Hf2Ti2Al3 (No. 191), [1-100] axis strained uniaxially by -1.5% by LAK → density of states within about 0.2 eV of the Fermi level 0.415 states/eV per atom